Calculated properties

Task: estimate the r2SCAN+rVV10 result for PbBe(OH)₄ in P2₁.
Answer: cell volume per atom 8.9 Å^3/atom

Task: estimate the DFT-r2SCAN result for Na2SrCdSb2 in Pmc21.
Answer: heat of formation -0.78 eV/atom

Task: estimate the r2SCAN+U result for CaCrO₃ in Pnma.
Answer: mass density 4.44 g/cm3 and E_hull (compound itself excluded from the hull) 45 meV per atom

Q: What does PBEsol, quasi-harmonic to first order give for Rb3Lu3Te2S4 in P-3m1?
A: The mean linear thermal expansivity at 300 K calculated with the PBEsol functional is 15.6 ×10⁻⁶ K⁻¹, the mean linear CTE (300–1000 K, PBEsol) is 16.0 ×10⁻⁶ K⁻¹ and the mode-averaged Grüneisen parameter at 300 K calculated with the PBEsol functional is 1.36.